First-principles data

PbCdSn2Se4 in Pmmm, neutral Pb-on-Se antisite (next to 2 Cd and 4 Sn), 32-atom cell, from the pure elements; PBEsol (remark: doubtful); ΔEf 1.9 eV